We ran r2SCAN on orthorhombic Ga2AlAs3 [Imm2] and found that its theoretical band-gap energy is 1.45 eV.

When monoclinic SrPbBr2I2 [C2/m] is calculated with PET-OMAD-S+D3(BJ) (machine-learned potential), the volume per atom is 37.3 Å³ per atom.

When a neutral Nb-site vacancy in tetragonal TiNbRu4Al2 [P4/mmm] (32-atom cell) is calculated with r2SCAN, the near-Fermi-level density of states (DOS, window half-width ≈ 0.4 eV) is 0.672 states/eV per atom.

When RuCuAl2 [P4/mmm] is calculated with PET-OMAD-S (machine-learned potential), the ΔEf is -0.53 eV/atom.

When Sc2AlRu [P4/mmm] is calculated with PET-OMat-S (machine-learned potential), the volume per atom is 17.9 Å³ per atom.

When a neutral As-on-Mn antisite defect in trigonal SrMn2As2 [P-3m1] (under -1.6% of biaxial strain in the (0001) plane (on the ordered crystal's own axes), 30-atom cell) is calculated with LDA, the near-Fermi-level density of states (DOS, window half-width ≈ 0.4 eV) is 0.387 states/eV per atom, the spin polarization near the Fermi level is -13.36 %, the total spin magnetic moment of the cell is 3.244 μ_B and the largest on-site spin moment is 3.705 μ_B.

When Ga substituting for Al in Nb2AlC MAX phase [P63/mmc] (1 in 8) is calculated with MACE-MPA-0 (machine-learned potential), the substitutional energy is 0.08 eV.

We ran PBE on a (11-20)-oriented hexagonal Be2YN2Br surface [P-6m2] (9.4 Å film) (remark: doubtful: the cells may differ in a second way, such as a distortion that only some of them made, so their differences needn't come from the stated change) and found that its valence band maximum below the vacuum level is 3.69 eV.

When orthorhombic TiNbSi4 [F222] is calculated with PBEsol, the near-Fermi-level density of states (DOS, window half-width ≈ 0.2 eV) is 0.255 states/eV per atom.

When monoclinic SbVSe4 [P2/m] is calculated with PBE+D3(BJ), the length of lattice vector a is 5.604 Å, the b-axis lattice constant is 3.597 Å, the c is 6.698 Å, the ρ is 6.014 g/cm^3, the nearest-neighbor distance averaged over all atoms is 2.538 Å and the angle β between the conventional lattice vectors a and c is 92.35 deg.

We ran HSE06@PBE on a (10-10)-oriented InGaO3 II surface (11.5 Å film) and found that its theoretical direct band gap is 2.663 eV. As measured, bulk InGaO3 (β-Ga2O3 type, C2/m) has a band gap of 3.3 eV (approximate).

We ran PET-MAD-S 1.6 (machine-learned potential) on monoclinic Bi2Sb2STe5 [Cm] and found that its ΔEf is -0.21 eV/atom.

We ran PBE on the (110) surface of B2 IrAl [Pm-3m] (10.6 Å film) and found that its near-Fermi-level density of states (DOS, window half-width ≈ 0.2 eV) is 0.356 states/eV per atom.

We ran PET-MAD-S 1.6+D3(BJ) (machine-learned potential) on orthorhombic AlGaB2N4 [Amm2] and found that its Voigt–Reuss–Hill shear modulus is 184.0 GPa, its Young's modulus (Voigt–Reuss–Hill average) is 452.0 GPa, its highest Γ-point phonon frequency of the simulation cell is 968.2 cm^-1, its E_mix (ref. AlB3N4 and AlGa3N4, both Amm2) is 139.0 meV atom⁻¹, its ν (Hill average) is 0.229 and its empirically predicted hardness HV is 27.78 GPa.

When monoclinic ZrTa4C5 [C2/m] is calculated with r2SCAN, the near-Fermi-level density of states (DOS, window half-width ≈ 0.2 eV) is 0.265 states/eV per atom.

We ran PET-OMat-S (machine-learned potential) on a neutral Sb-site vacancy in orthorhombic SbTe2I [Pmma] (32-atom cell, from the pure elements) and found that its E_f is 0.85 eV.

When a (100)-oriented orthorhombic InGaAlSb3 surface [Imm2] (4.4 Å film) is calculated with PBEsol, the nearest-neighbor distance averaged over all atoms is 2.652 Å, the distance between the top and bottom atomic planes of the slab is 2.918 Å and the minimum atomic pair distance r_min is 2.609 Å.

When a (110)-oriented monoclinic InTl2GaSe4 surface [P2/m] (6.8 Å film) is calculated with PBEsol, the E_vac − E_CBM is 4.25 eV.

We ran PBE on a neutral Sr-on-Ti antisite defect in cubic SrTiO3 [Pm-3m] (35-atom cell) and found that its largest on-site spin moment is 0.110 μ_B.

We ran SevenNet-l3i5 (machine-learned potential) on tetragonal HfSnSi2O8 [I-4m2] and found that its volume per atom is 11.0 Å³ per atom.

When orthorhombic Sc4AlInN6 [Cmmm] is calculated with PBE (remark: doubtful: the cell and its end members may not have kept one structure), the E_mix (ref. Sc2InN3 and Sc2AlN3, both I4/mmm) is 20.91 meV atom⁻¹.

We ran r2SCAN on W2MoTeO12 [P1] and found that its volume per atom is 13.3 Å³ per atom.

When a (11-20)-oriented surface of nickeline (NiAs) (7.2 Å film) is calculated with PBEsol, the near-Fermi-level density of states (DOS, window half-width ≈ 0.4 eV) is 0.603 states/eV per atom.

When monoclinic InBiF4 [P21] is calculated with HSE06@PBE, the theoretical band-gap energy is 3.93 eV.